Computed values

r2SCAN+SOC predicts that Mg₂Ba₃Sb₄ in C2/m (remark: The undoped crystal's own electrons and holes change the coefficient by 10 μV/K or more up to 10²⁰ per cm³ at 300 K, up to 10²⁰ at 600 K and up to 10²⁰ at 900 K, and the second set's often at heavier doping and lower temperature too. Those values, of which some even have their sign reversed, hang on the overlap, and on giving electrons and holes the same relaxation time. r2SCAN can close a real gap. HSE06 gives these bands no gap) has an intrinsic thermopower at room temperature of -15 μV K⁻¹, an intrinsic thermopower at 600 K of -21 μV K⁻¹ and an intrinsic thermopower at 900 K of -28 μV K⁻¹.
r2SCAN predicts that Cr₂Ag₂SbS₆ in C2/m has a pressure coefficient dω/dp of the highest optical phonon of 8.7 cm-1/GPa, a Grüneisen parameter of the highest-frequency mode of 1.12, a lowest Grüneisen parameter among modes from 50 cm-1 upward of -2.0 and a bulk modulus of elasticity of 50 GPa.
r2SCAN gives In₂NiY in Cmcm a plasma frequency of 3.7 eV, an rms electron speed at E_F of 0.52 ×10⁶ m/s, an electron–phonon coupling-weighted log-average phonon energy ħω_log of 13 meV, a root-mean-square phonon energy ħω_2 weighted by electron–phonon coupling of 15 meV, an electron-phonon coupling constant λ times mean square phonon energy of 58 meV² and a phonon energy at which the cumulative electron-phonon coupling λ(ω) reaches half its total of 13 meV.
r2SCAN predicts that Sr2Zn2Sb2O in P63/mmc has a ΔE_f of -1.31 eV per atom.